DFT-r2SCAN predicts that Si-for-Al substitution at the Σ7 [-111] (321) symmetrical tilt GB of RuAl (CsCl prototype) (solute coverage 3.0 atoms/nm²) has a shortest Si-Ru distance of 2.35 Å, a shortest Si-Al distance of 2.72 Å, a Bader charge of the Si solute of 0.75 e and an expansion normal to the boundary, relative to the clean one of -0.05 Å.